Simulation summary

formula & symmetry & functional & result \\
\hline
La$_{3}$Y$_{2}$Au$_{3}$ & Immm, orthorhombic & r2SCAN & interband ε2 (3 eV) 6.1; interband ε2 (5 eV) 7.2 \\
Mg$_{4}$Au$_{5}$Bi & P4/mmm, tetragonal & r2SCAN & interband ε2 (3 eV) 6.4; interband ε2 (5 eV) 3.9 \\
Au$_{3}$SnSb & P2$_{1}$/m, monoclinic & r2SCAN+rVV10 & resistivity times mean free path along worst axis 32.7 ×10⁻¹⁶ Ω m² \\
BaAg$_{2}$SiSeS$_{3}$ & Cm, monoclinic & r2SCAN & electron density of states mass 0.24 m_e; effective density of conduction states at 300 K 3e+18 per cm³; distance to the next conduction band 1.66 eV; hole mass 0.54 m_e; hole density of states mass 0.53 m_e; effective density of valence states at 300 K 9.8e+18 per cm³ \\